Simulation summary

Compound  Case  Functional  Remark  Binding energy of occupied level 13 (counted from the highest, with levels of like energy grouped) [eV]  Binding energy of occupied level 14 (counted from the highest, with levels of like energy grouped) [eV]  Binding energy of occupied level 15 (counted from the highest, with levels of like energy grouped) [eV]  Binding energy of occupied level 16 (counted from the highest, with levels of like energy grouped) [eV]  Binding energy of occupied level 17 (counted from the highest, with levels of like energy grouped) [eV]  Binding energy of occupied level 18 (counted from the highest, with levels of like energy grouped) [eV]
gaseous Mo(allyl)(CO)2  name: (allyl)dicarbonylmolybdenum  G0W0@ωB97X-D3(BJ)//ωB97X-D3(BJ)  not checked against measurements; a ground state's spin is unsure  15.0  15.3  16.4  17.5  18.3  18.8